DFT results

With DFT (r2SCAN), we obtain for rhombohedral Cl3 Ge1 Na1 (space group R3c, No. 161) (biaxially strained by +2.25% in the (0001) plane) an elastic strain energy of 1.370 meV/atom and a mean in-plane stress (negative in compression) of 0.326 GPa.
With DFT-PBEsol, we obtain for monoclinic Ag2 Ni1 O4 Pd1 (space group P2/m, No. 10) (biaxially strained by -1% in the (001) plane) (remark: without LO-TO splitting) a highest-frequency Γ mode without LO–TO splitting of 641 1/cm.
With DFT-PBEsol, we obtain for tetragonal In2 N1 O1 Sc4 Zr2 (space group I4/mmm, No. 139) a DOS near EF (about ±0.2 eV) of 0.663 states/eV per atom.
With DFT (LDA), we obtain for tetragonal Br4 Cs1 I2 K1 Te1 (space group I-4m2, No. 119) (remark: doubtful: it includes the strain energy of another functional's geometry) an E_f of -1.2 eV/atom.
With PET-MAD-S 1.6+D3(BJ) (machine-learned potential), we obtain for tetragonal Al2 Ga1 P3 (space group I-4m2, No. 119) (biaxially strained by +1% in the (001) plane) an elastic strain energy of 1.560 meV/atom and a mean in-plane stress (negative in compression) of 1.222 GPa.
With DFT (LDA), we obtain for Ba2AlNbO6 (space group Fm-3m) a calculated band-gap energy of 3.0 eV.
With hybrid DFT (HSE06), we obtain for tetragonal ordered In0.25Ga0.5Al0.25As (space group P-42m, No. 111) a lowest ω_opt(Γ) (< 0 if imaginary) of 66.92 1/cm.
Calculations on monoclinic I6 Lu1 Sb1 (space group C2, No. 5) (biaxially strained by -1% in the (001) plane) with RS-DDH yield a calculated band-gap energy of 3.4 eV.